First-principles data

DFT (r2SCAN) predicts that an O atom (neighbours In at 2.05 Å (which has 3 O), In at 2.05 Å (5 O), In at 2.14 Å (5 O); 2.2 Å from the defect) at an O vacancy (charge +1; the missing O was bonded to 3 In and 1 Zn; nearest metals In at 1.6 Å, In at 2.0 Å, In at 2.8 Å, Zn at 2.8 Å and Zn at 3.3 Å) in low-density amorphous InGaZnO₄ (5.24 g/cm³) (remark: a learned potential made the glass; this form is never the stable one in HSE06) has a s-orbital spin population in the atom's PAW sphere of 0.003 electrons and a np↑ − np↓ within the atomic PAW sphere of 0.059 electrons.